formula; symmetry; experiment; functional; remark; calculated band gap [eV]
YHI; #166; -; HSE06; -; 0.0
KFeRhCl6; P312; -; HSE06; -; 2.6
TiSeO₃F₂; #14; -; HSE06; -; 4.4
RaGdCl5; C2/c; -; HSE06; -; 5.3
TmAu₃Al₇; #167; -; r2SCAN; 4f levels left out; 0.0
InCr₂VO₆; #146; -; HSE06; -; 3.2
CaGaO(BO₃); #37; -; GW (G₀W₀@r²SCAN); -; 7.1
YNiCu2; R3m; -; r2SCAN; -; 0.0
BaGa2Sb2; Pnma; band gap = 0.35 eV (orthorhombic, approximate); HSE06; -; 0.4
CoPTe; Pca21; -; HSE06; -; 1.1
BiHgI; #12; -; r²SCAN+rVV10; -; 0.6
VW₂Mo; #216; -; r2SCAN; -; 0.0
TiPd₂Au₄; #12; -; r2SCAN; -; 0.0
FrY₃F₁₀; #225; -; HSE06; -; 9.1
Ba₄PtTi₃O₁₂; #156; -; HSE06; -; 2.5
BaLuCuSe₃; #63; -; r²SCAN+rVV10; -; 1.1